First-principles data

Task: estimate the r2SCANh result for triclinic SrMg₈Hg₃S₁₂ (P1).
Answer: net magnetic moment 0.00 μB/atom

Task: estimate the r2SCANh result for GaB15As8P8 (C2).
Answer: net magnetic moment 0.00 μB/atom

Task: estimate the r2SCAN result for Na2HoMoO4(PO4) (Ibca) (remark: 4f moments left out).
Answer: net magnetic moment 0.00 μB/atom

Task: estimate the r2SCAN+rVV10 result for HfTa2C3 (Immm).
Answer: net magnetic moment 0.00 μB/atom